- MoN [No. 62], migration of the F interstitial, transition state (highest barrier) for (100) in-plane diffusion, F surrounded by 2 Mo and 4 N, host N off its lattice positions: r2SCAN shortest F-Mo distance 1.92 Å, shortest F-N distance 1.99 Å, distance of F from the nearest ideal N site (a vacated one) 1.16 Å, length of F's hop 1.90 Å
- Mo [No. 229], complex of substitutional Cu_Mo with off-centre F_Mo, cell with 108 lattice sites, actual separation 3.72 Å, nominal site separation 4.46 Å, 3 bridging host atoms, F 5-fold coordinated to Mo: r2SCAN shortest F-Mo distance 2.19 Å, displacement of F off the lattice site 1.06 Å